Calculated properties

formula & case & functional & remark & ΔE$_{rxn}$ per atom removed (overall reaction) [eV] \\
\hline
fluorinated m-ZrO$_2$(-111) with 18.0 F/nm² & reaction Zr* + 4 F* + 2 H(Me2amd)(g) → Zr vacancy + ZrF2(Me2amd)2(g) + 2 HF(g) (Me2amd = N,N'-dimethylacetamidinate) at a top Zr atom (originally bonded to 6 F; already out on the surface, 6.4 Å from its lattice site), in a rebuilt form of the surface, 1.33 nm² cell & r²SCAN+rVV10 & this method missed its lab check on which materials etch; the last uptake includes an O atom's return to its site; the surface has many rebuilt forms, and lower ones may exist; the surface is metastable, as it has a lower form & 3.36 \\
fluorine-passivated α-Al$_2$O$_3$(0001) with 15.3 fluorine atoms per nm² & reaction Al* + 3 F* + 3 Hdmae(g) → Al vacancy + Al(dmae)3(g) + 3 HF(g) (dmae = 2-dimethylaminoethoxide) at a top Al atom (originally bonded to 3 O and 3 F), 1.37 nm² cell & r²SCAN+rVV10 & this method missed its lab check on which materials etch & 4.62 \\
β-phase ZrF$_4$(-111) & reaction Zr* + 4 F* + 4 H2(g) → Zr vacancy + ZrH4(g) + 4 HF(g) at a top Zr atom (originally bonded to 6 F), 1.80 nm² cell & ωB97M-V//r²SCAN+rVV10 & r2SCAN+rVV10 missed its lab check on which materials etch & 11.92 \\